1. Ga8As7P in P3m1, -1.6% biaxial strain in the (0001) plane: DFT (LDA) volume 21.2 Å³ per atom
2. Ga2AlN3 in Immm, no. 71: DFT (r2SCAN) B0 257 GPa
3. MnFeCo3Ni3 in P-4m2, no. 115, -1% biaxial strain in the (001) plane: MEAM (force field) strain energy 1.873 meV/atom, average of the two in-plane principal stresses (tension taken as positive) -2.689 GPa
4. zinc-blende AlP, -3% biaxial strain in the (110) plane: GW (G₀W₀@PBE) calculated minimum direct band gap 3.929 eV [experimental value: unstrained AlP (cubic, F-43m): smallest direct gap = 3.6 eV (4.2 K, at Γ point)]
5. FePtNi in P3m1, -1% biaxial strain in the (0001) plane: EAM (force field) strain energy 2.584 meV/atom, average of the two in-plane principal stresses (tension taken as positive) -3.478 GPa
6. CuCdPI in Pmm2, no. 25, at 1 GPa: TPSS DOS near EF (about ±0.2 eV) 0.447 states/eV per atom, ⟨vF⟩ 4.334 10⁵ m/s
7. paraelectric LiNbO3 in R-3c, +1% biaxial strain in the (11-20) plane: PBE0@PBE calculated minimum direct band gap 5.146 eV [experimental value: unstrained LiNbO3 (R3c): smallest direct gap = 3.9 eV (single crystal, 298 K, direct transition)]
8. In2TeSe in R3m, no. 160: DFT (LDA) (remark: doubtful) Voigt–Reuss–Hill shear modulus 14.24 GPa, Hill Young's modulus EH 36.47 GPa, elastic stiffness coefficient c11 63.50 GPa, elastic stiffness coefficient c12 20.42 GPa, elastic stiffness coefficient c13 15.45 GPa, elastic stiffness coefficient c33 33.38 GPa